Simulation summary

Q: What does DFT-r2SCAN give for monoclinic HfB₂O₅ (space group C2/c, #15)?
A: The formation energy from the elements is -3.02 eV atom⁻¹.

Q: What does r2SCAN+rVV10 give for the (001) face of orthorhombic Pd₂S₃ (space group Pmmn, #59)?
A: The ionisation energy is 5.11 eV.

Q: What does DFT-r2SCAN give for CsTa6Si6N15F (space group P-6)?
A: The V/N is 12.9 Å3/atom.

Q: What does DFT-r2SCAN give for monoclinic Cu₂BeSiTe₄ (space group Pc, #7)?
A: The density is 5.59 g/cm3, the decomposition energy (negative if stable) is 15 meV atom⁻¹ and the cohesion energy is 3.37 eV atom⁻¹.

Task: estimate the DFT-r2SCAN result for Ga7SiCN7 (space group R3m).
Answer: total magnetic moment per atom 0.00 Bohr magnetons per atom

Q: What does DFT-r2SCAN give for tetragonal AcRhSi₃ (space group I4mm, #107)?
A: The density is 7.27 g/cm3, the decomposition energy (negative if stable) is -68 meV atom⁻¹, the cohesion energy is 5.38 eV atom⁻¹ and the Fermi-level density of states is 0.35 per eV per atom.

Task: estimate the DFT-r2SCAN result for Hf5Sn2B8 (space group P-6m2).
Answer: density 10.73 g/cm3, decomposition energy (negative if stable) 27 meV atom⁻¹, cohesion energy 6.74 eV atom⁻¹ and Fermi-level density of states 0.18 per eV per atom

Measurements on SiS2 (Ibam) find a formation enthalpy of -250.6 kJ/mol (298 K).
Q: What does DFT-PBEsol give for SiS2 (space group P42/nmc)?
A: The formation energy from the elements is -0.61 eV atom⁻¹.